Computed values

| formula | symmetry | functional | net magnetic moment μ [μB per atom] |
|---|---|---|---|
| hexagonal Ba3 Ni1 O9 Sb2 | No. 194 | r2SCAN meta-GGA | 0.00 |
| hexagonal cobalt niobium sulfide (CoNb3S6) | No. 182 | r²SCAN+rVV10 | 0.00 |
| ThCr2Si2-type SrCo2Si2 | No. 139 | DFT (PBEsol) | 0.00 |
| hexagonal yttrium copper tin selenide (Y3CuSnSe7) | No. 173 | r2SCAN meta-GGA | 0.00 |